a Si vacancy near the interface of SiO2 on Si0.5Ge0.5(001) strained to Si, 0.6 Å into the amorphous SiO2 from interface 1, at a site bonded to 1 Ge + 2 O + 1 Si by r2SCAN meta-GGA (remark: one site in one model; one charge is only metastable; its rebonding leaves an atom further out short of a bond; not converged with the cell's size; the same calculation in HSE06 missed its lab check) => transition level above valence band of Si0.5Ge0.5 (0/-1) -0.17 eV
Si dangling bond (backed by one Ge, one O and one Si) with As in place of the Si near the interface of HfO2/SiO2 on Si0.5Ge0.5(001) strained to Si, 0.6 Å into the Si0.5Ge0.5 from interface 1, the upper (001) face of Si0.5Ge0.5 against SiO2 by r2SCAN meta-GGA (remark: one site in one model; one charge is only metastable; the same calculation in HSE06 missed its lab check) => transition level above valence band of Si0.5Ge0.5 (0/-1) 0.64 eV, transition level above valence band of Si0.5Ge0.5 (0/-2) 0.56 eV, transition level above valence band of Si0.5Ge0.5 (-1/-2) 0.49 eV